1. TaNbMoRh [F-43m], neutral Rh-on-Nb antisite, 32-atom cell: hybrid DFT (HSE06) density of states within about 0.4 eV of the Fermi energy 0.571 states/eV per atom
2. IrAlF6 [R-3, no. 148], Ir-site Rh (Rh_{Ir}), site fraction 1/4: PBEsol+DMFT largest paramagnetic-state d-shell local moment at long times 0.874 Bohr magnetons, largest instantaneous d-shell magnetic moment 1.097 Bohr magnetons
3. LaAgInGa [F-43m], (110) surface, 5.0 Å film: r2SCAN+rVV10 γ_surf 0.93 J m-2
4. KNa2P(100) slab [Pmmn, no. 59], 19.6 Å thin film: hybrid DFT (HSE06) mean nearest-neighbour distance 2.994 Å, z_max − z_min of the slab's atomic positions 17.49 Å, smallest interatomic separation 2.747 Å
5. Pd2Ni6N, (111) thin film, ~8 Å thick, indexed on the ordered crystal's axes, outermost Ni replaced by Cu: hybrid DFT (HSE06) (remark: doubtful) work function Φ 4.72 eV
6. Ba3MgGe2(010) slab [Ibam, no. 72], 23.0 Å thin film: DFT (LDA) ionization potential 2.27 eV
7. Ta4Ru3Al [P4/mmm, no. 123]: DFT-PBEsol V/N 15.8 Å3/atom
8. L12 FePd3 [Pm-3m], Y substituting for Pd, 1 in 24: hybrid DFT (HSE06) (remark: doubtful: the cells may be in different spin or electronic states, so their differences needn't come from the stated change) density of states within about 0.4 eV of the Fermi energy 0.398 states/eV per atom, spin polarization near the Fermi level -27.87 %, net magnetic moment of the simulation cell (spin only) 33.05 Bohr magnetons